First-principles data

Compound & Space group & Case & Theory & Strain normal to the (001) plane [%] \\
\hline
V₃PdCu & I4mm & +1.5% isotropic strain within the (001) plane & DFT (r2SCAN) & -1.681 \\
Rh₃Ni₃Ru₂Al₈ & P4/mmm & +1% isotropic strain within the (001) plane & DFT (r2SCAN) & -0.799 \\